Calculated properties

According to HSE12s, the SrTaF7 (010) surface (space group P2_1/m) (7.2 Å slab) has a VBM depth below vacuum of 11.60 eV. At the DFT-PBEsol level, the InGa4PAs4 (11-20) surface (space group R3m) (8.1 Å slab) shows a VBM depth below vacuum of 5.04 eV. At the DFT-HSE06 level, a neutral missing selenium atom (VSe) (next to 2 Sb and 1 Sc) in a sheet of ScSbSe2Te (30-atom supercell) (remark: doubtful) shows a VBM depth below vacuum of 4.57 eV. According to GAM, a (010)-oriented film of SrYAuSe3 (thickness ≈ 8 Å, indices referred to the ordered cell, Te substituted for the outermost Se) has a VBM depth below vacuum of 4.96 eV. At the r2SCAN+D3(BJ) level, the YBiO4 (010) surface (space group C2/c) (5.5 Å slab) shows a VBM depth below vacuum of 7.22 eV. According to DFT-r2SCAN, the CsReCl6 (11-20) surface (space group R-3) (9.3 Å slab) has a VBM depth below vacuum of 6.52 eV. At the DFT-r2SCAN level, the Sr2HfPbO6 (010) surface (space group P2_1/c) (8.8 Å slab) shows a VBM depth below vacuum of 6.35 eV. At the DFT-PBEsol level, the KNaCu2Te2 (11-20) surface (space group P-3m1) (4.4 Å slab) shows a VBM depth below vacuum of 4.15 eV. According to DFT-PBEsol, the Pb3Sn2SeTe4 (100) surface (space group I4/mmm) (8.9 Å slab) has a VBM depth below vacuum of 4.40 eV. At the TASK level, the (10-10) surface of CaSn2Te3 (space group P-3m1) (15.4 Å film) shows a VBM depth below vacuum of 4.78 eV. According to r2SCAN+D3(BJ)-ATM, the YScCS (11-20) surface (space group R3m) (3.6 Å slab) has a VBM depth below vacuum of 3.62 eV. According to DFT-r2SCAN, the (010) surface of CdZn2Te3 (space group Imm2) (6.6 Å film) has a VBM depth below vacuum of 5.50 eV. At the DFT-r2SCAN level, the Cs3TaO4 (100) surface (space group I-42m) (6.1 Å slab) shows a VBM depth below vacuum of 4.01 eV. According to DFT-PBEsol, the Ga2Al2NP3 (11-20) surface (space group R3m) (7.3 Å slab) has a VBM depth below vacuum of 5.55 eV. At the DFT-HSE06 level, the potassium trichloride (001) surface (space group P-1) (7.6 Å slab) shows a VBM depth below vacuum of 7.86 eV. According to HISS, the (001) surface of Cs2TlVSe4 (space group I-42m) (11.5 Å film) has a VBM depth below vacuum of 5.50 eV. At the DFT-PBEsol level, the TlCdInBr6 (11-20) surface (space group P312) (7.0 Å slab) shows a VBM depth below vacuum of 7.00 eV. According to r2SCAN+D3(BJ), a neutral missing selenium atom (VSe) (3-fold site) in a sheet of ScSe2 (36-atom supercell) has a VBM depth below vacuum of 6.14 eV. According to r2SCAN+SOC, the Cs2PdH2 (001) surface (space group Pnnm) (13.6 Å slab) has a VBM depth below vacuum of 2.91 eV. According to DFT-PBEsol, the ullmannite-type IrSbSe (001) surface (space group P2_13) (6.2 Å slab) has a VBM depth below vacuum of 4.77 eV. According to DFT-r2SCAN, the (100) surface of LuAgTe2 (space group P-421m) (10.3 Å film) has a VBM depth below vacuum of 5.53 eV. At the DFT-HSE06 level, the strontium selenite (100) surface (space group P2_1/m) (16.9 Å slab) shows a VBM depth below vacuum of 5.95 eV. According to TASK, the HgTlCl (100) surface (space group P4/nmm) (10.9 Å slab) has a VBM depth below vacuum of 5.18 eV. At the optB88-vdW level, an ultrathin sheet of vanadium diselenide (space group P-6m2) (layer number N = 1) shows a VBM depth below vacuum of 5.71 eV.